Simulation summary

KBaTi2O6 in Fm-3m by DFT-HSE06 => softest optical mode frequency at q = 0 (negative if unstable) -400.4 cm-1
MgPb4S5 in R-3m by MACE-MPA-0 (machine-learned potential) => softest optical mode frequency at q = 0 (negative if unstable) 27.04 cm-1
beta-magnesium silicide, at 1.5 GPa by SG4 => softest optical mode frequency at q = 0 (negative if unstable) 269.8 cm-1
IrCoCuAl in F-43m by DFT-r2SCAN => softest optical mode frequency at q = 0 (negative if unstable) 165.2 cm-1
TiNbSi2As2 in P4mm by DFT-HSE06 => softest optical mode frequency at q = 0 (negative if unstable) 117.2 cm-1
Ti2SSeTe2 in Pm by rVV10 => softest optical mode frequency at q = 0 (negative if unstable) 84.10 cm-1
Y2CuAgSn in Amm2, at 6 GPa by PET-OMAD-S (machine-learned potential) => softest optical mode frequency at q = 0 (negative if unstable) 91.44 cm-1
TaSi in I41md by DFT-r2SCAN => softest optical mode frequency at q = 0 (negative if unstable) 102.5 cm-1
Mg3TaN3 in Cmcm, +2% biaxial strain in the (100) plane by MACE-MPA-0 (machine-learned potential) => softest optical mode frequency at q = 0 (negative if unstable) 24.84 cm-1
barium disilicide in P4332, +2.4% biaxial (001) strain at constant perpendicular cell length by SOGGA => softest optical mode frequency at q = 0 (negative if unstable) 52.44 cm-1
TiRuCN in Pmm2 by MACE-MPA-0 (machine-learned potential) => softest optical mode frequency at q = 0 (negative if unstable) 113.7 cm-1
InScAl3N5 in R3m by DFT-PBEsol => softest optical mode frequency at q = 0 (negative if unstable) 67.70 cm-1, ε∞ (isotropic average) 5.786, mean long-wavelength refractive index 2.405
Ta2Si in I4/mcm by DFT-HSE06 => softest optical mode frequency at q = 0 (negative if unstable) 103.7 cm-1
sulphur in P3221, +0.75% uniaxial strain parallel to [0001] by DFT (LDA) (remark: doubtful: it relaxed to a cell whose proportions differ from the given one's by over 8%) => softest optical mode frequency at q = 0 (negative if unstable) 10.50 cm-1
YSi2TaO8 in I-4m2 by DFT-r2SCAN => softest optical mode frequency at q = 0 (negative if unstable) 122.4 cm-1, isotropic average of the lattice thermal conductivity tensor at 300 K 13.57 W m⁻¹ K⁻¹, lattice thermal conductivity perpendicular to the c axis at 300 K 12.80 W m⁻¹ K⁻¹, lattice thermal conductivity in the c direction at 300 K 15.09 W m⁻¹ K⁻¹, mean phonon thermal conductivity κph at 300 K, excluding phonon-isotope scattering 13.59 W m⁻¹ K⁻¹
Mg2ZnSSe2 in P3m1 by DFT-PBEsol => softest optical mode frequency at q = 0 (negative if unstable) 29.73 cm-1
BI3 in P63/m by vdW-DF-C09 => softest optical mode frequency at q = 0 (negative if unstable) 30.81 cm-1
Hf2VMo2 in R-3m, +3.6% uniaxial strain parallel to [11-20] by PET-OMAD-S (machine-learned potential) => softest optical mode frequency at q = 0 (negative if unstable) 121.1 cm-1
KCuO in I4/mmm by DFT-r2SCAN => softest optical mode frequency at q = 0 (negative if unstable) 61.08 cm-1, isotropic average of the lattice thermal conductivity tensor at 300 K 2.777 W m⁻¹ K⁻¹, lattice thermal conductivity perpendicular to the c axis at 300 K 2.756 W m⁻¹ K⁻¹, lattice thermal conductivity in the c direction at 300 K 2.819 W m⁻¹ K⁻¹, mean phonon thermal conductivity κph at 300 K, excluding phonon-isotope scattering 2.792 W m⁻¹ K⁻¹
orthorhombic silver aluminum oxide, +4.5% uniaxial strain parallel to [001] by DFT-r2SCAN => softest optical mode frequency at q = 0 (negative if unstable) 51.04 cm-1, ε∞ (isotropic average) 3.920, mean long-wavelength refractive index 1.980
CdPb2SeTe2 in I-4m2 by PET-OMAD-S (machine-learned potential) => softest optical mode frequency at q = 0 (negative if unstable) -34.84 cm-1
YNiGe2 in Amm2 by DFT-PBEsol => softest optical mode frequency at q = 0 (negative if unstable) 22.82 cm-1
HfZr2TiO8 in I-42m by DFT-r2SCAN => softest optical mode frequency at q = 0 (negative if unstable) 105.2 cm-1
mercury(II) molybdate in C2/c, (100)-plane biaxial strain: -2.4% by DFT-r2SCAN => softest optical mode frequency at q = 0 (negative if unstable) 66.71 cm-1, ε∞ (isotropic average) 5.138, mean long-wavelength refractive index 2.267
GaAl3AsSb3 in Amm2 by DFT-r2SCAN => softest optical mode frequency at q = 0 (negative if unstable) 52.54 cm-1
MgS2 in Pa-3 by DFT-PBEsol => softest optical mode frequency at q = 0 (negative if unstable) 113.4 cm-1, isotropic average of the lattice thermal conductivity tensor at 300 K 9.938 W m⁻¹ K⁻¹, mean phonon thermal conductivity κph at 300 K, excluding phonon-isotope scattering 10.14 W m⁻¹ K⁻¹
PbGe2Te3 in Cm, (001)-plane biaxial strain: -2% by DFT-r2SCAN => softest optical mode frequency at q = 0 (negative if unstable) 42.06 cm-1
YScC in P2/m by PET-OMat-S (machine-learned potential) => softest optical mode frequency at q = 0 (negative if unstable) 125.0 cm-1
Ti3W3Ge2Si in P-62m by DFT-PBEsol => softest optical mode frequency at q = 0 (negative if unstable) 104.1 cm-1
Ti3Zn2Al in P4/mmm by SevenNet-0 (machine-learned potential) => softest optical mode frequency at q = 0 (negative if unstable) 86.22 cm-1
Si5C in P-6m2, -1% uniaxial strain along [1-100] by DFT-PBEsol => softest optical mode frequency at q = 0 (negative if unstable) 63.91 cm-1
Rb2SeI4 in I4/mmm, with the lattice vectors of K2SeI4 by DFT-HSE06 => softest optical mode frequency at q = 0 (negative if unstable) 22.74 cm-1